At the r2SCAN level, the (110) surface of TiV2Ir (space group Ama2) (9.8 Å film) shows an electron work function of 4.06 eV.
At the BEEF-vdW level, the point defect Cd(Sn) in ScAgSn intermetallic (space group #186) (site fraction 1/12) shows a density of states N(E) averaged over approximately E_F ± 0.4 eV of 0.377 states/eV per atom.